Calculated properties

formula, case, method, remark, thermochemical threshold energy at 0 K [eV]
RhO⁻ + Br dissociation channel of electron attachment to an isolated RhOBr molecule, -, PBE0-D3(BJ)//ωB97X-D3(BJ), not checked against measurements, 1.50
gas-phase dissociative electron attachment e⁻ + toluene → CH2Ph⁻ + H, -, ωB97M-V//ωB97X-D3(BJ), not checked against measurements, 2.96
gas-phase dissociative electron attachment e⁻ + BH2(OiPr) → BH2⁻ + OiPr, -, PBE0-D3(BJ)//ωB97X-D3(BJ), not checked against measurements; a ground state's spin is unsure, 5.47
dissociative electron attachment to gas-phase SnF3I yielding I⁻ and SnF3, -, PBE0-D3(BJ)//ωB97X-D3(BJ), not checked against measurements, -0.50
dissociative electron attachment to gas-phase HfCl4(OH2) yielding Cl⁻ and HfCl3(OH2), -, PBE0-D3(BJ)//ωB97X-D3(BJ), not checked against measurements, 1.57
gas-phase ion-pair formation e⁻ + InMe(CF3) → In(CF3)⁺ + CH3⁻ + e⁻, -, r²SCAN-D4//ωB97X-D3(BJ), not checked against measurements, 8.99
gas-phase ion-pair formation e⁻ + Hf(iPr)Cl3 → Hf(iPr)Cl2⁺ (rearranged) + Cl⁻ + e⁻, -, PBE0-D3(BJ)//ωB97X-D3(BJ), not checked against measurements, 8.43
the gas-phase dissociative ionization e⁻ + WHCl → WH + Cl⁺ + 2 e⁻, -, r²SCAN-D4//ωB97X-D3(BJ), not checked against measurements, 17.43
gas-phase ion-pair formation e⁻ + Si(nPr)Cl2 → SiCl2⁻ + nPr⁺ (rearranged) + e⁻, -, B2GP-PLYP-D3(BJ)//ωB97X-D3(BJ), not checked against measurements, 7.96
gas-phase dissociative ionization e⁻ + SiH(NMe2) → Si(NMe2) + H⁺ + 2 e⁻, -, CCSD(T)//ωB97X-D3(BJ), not checked against measurements, 16.82
the gas-phase dissociative electron attachment e⁻ + BEt2Cl → BEtCl + C2H5⁻, -, CCSD(T)//ωB97X-D3(BJ), not checked against measurements, 4.55
the gas-phase ion-pair formation e⁻ + Ni(CO)3(OH2) → Ni(CO)2(OH2)⁻ (as loosely held pieces) + CO⁺ + e⁻, -, ωB97M-V//ωB97X-D3(BJ), not checked against measurements; the double hybrid and the other functionals disagree, 14.78
the gas-phase dissociative electron attachment e⁻ + CuHF → CuH⁻ + F, -, B2GP-PLYP-D3(BJ)//ωB97X-D3(BJ), not checked against measurements, 2.47
gas-phase dissociative electron attachment e⁻ + SnH3(vinyl) → SnH2(vinyl)⁻ + H, -, r²SCAN-D4//ωB97X-D3(BJ), not checked against measurements, 1.24
"e + FeI → Fe+ + I- + e (ion-pair production, gas phase)", -, PBE0-D3(BJ)//ωB97X-D3(BJ), not checked against measurements; a ground state's spin is unsure, 7.11
gas-phase dissociative ionization e⁻ + MoO(OMe) → MoO + OCH3⁺ (rearranged) + 2 e⁻, -, r²SCAN-D4//ωB97X-D3(BJ), not checked against measurements, 11.80
gas-phase dissociative electron attachment e⁻ + SiPh(OMe)2 → Si(OMe)2 + Ph⁻, -, B2GP-PLYP-D3(BJ)//ωB97X-D3(BJ), not checked against measurements, 1.14
reaction Nb(SH)4(g) + e⁻ → Nb(SH)3(g) + SH⁻(g), -, r²SCAN-D4//ωB97X-D3(BJ), not checked against measurements, 1.31
"dissociative electron ionisation of an isolated C2F3 molecule into C2F2⁺, atomic fluorine and 2 outgoing electrons", parent molecule: trifluorovinyl radical, r²SCAN-D4//ωB97X-D3(BJ), not checked against measurements, 14.22
gas-phase dissociative attachment (e + SnCl3(OAc) → OAc + SnCl3⁻), -, ωB97M-V//ωB97X-D3(BJ), not checked against measurements, -0.41
gas-phase dissociative ionization e⁻ + GeMeI → GeI⁺ + CH3 + 2 e⁻, -, r²SCAN-D4//ωB97X-D3(BJ), not checked against measurements, 9.71
the gas-phase dissociative electron attachment e⁻ + CoCl2(OMe2) → CoCl2⁻ + Me2O, -, B2GP-PLYP-D3(BJ)//ωB97X-D3(BJ), not checked against measurements; spin-contaminated, -1.76
reaction TaF(OH)(g) + e⁻ → TaF(g) + OH⁻(g), -, PBE0-D3(BJ)//ωB97X-D3(BJ), not checked against measurements; a ground state's spin is unsure, 4.02
process C2F(g) + e⁻ → C2(g) + F⁺(g) + 2e⁻, parent molecule: fluoroethynyl radical, B2GP-PLYP-D3(BJ)//ωB97X-D3(BJ), not checked against measurements, 22.10